DFT results

With r²SCAN+U, we obtain for CrGeO4 (Pmn21) a formation energy of -1.99 eV/atom.
Calculations on Lu3Cu4Si4 (Immm) with r²SCAN yield a magnetic moment of 0.00 μB/atom.
As measured, MnFe2O4 (spinel, Fd-3m) has a density of 4.969 g/cm³ (X-ray). With r²SCAN+U, we obtain for MnFe2O4 (Pmn21) a density of 3.86 g/cm³ and an energy above competing phases of 144 meV/atom.
With r²SCAN, we obtain for SrOsB (P4/nmm) a magnetic moment of 0.00 μB/atom.
Calculations on V2O(PO4)2F2 (I4mm) with r²SCAN+U yield a computed band gap of 1.52 eV.
Calculations on Na2HgCl4 (Cmmm) with r²SCAN+rVV10 yield a formation energy of -1.58 eV/atom.
Calculations on KH4Cl5 (I41md) (gap: HSE06) with the Bethe-Salpeter equation (on r²SCAN's bands, from HSE06's gap) yield a photon energy of the first bright exciton (counted from HSE06's gap) of 5.14 eV.
With r²SCAN+U, we obtain for LiSrWF8 (I-4) a computed band gap of 3.38 eV.
Calculations on KMgP (P4/nmm) with r²SCANh yield a computed band gap of 2.76 eV.
Calculations on Na2Cu2TiS4 (Cm) with GGA-PBE yield a formation energy of -0.98 eV/atom.
Calculations on TiB4F3 (P4/mmm) with GGA-PBE yield a volume of 11.5 Å³/atom.
With AFQMC on the volume (against r²SCAN), we obtain for CsIBr (I4/mmm) a correction by AFQMC to the volume of -4.3 %.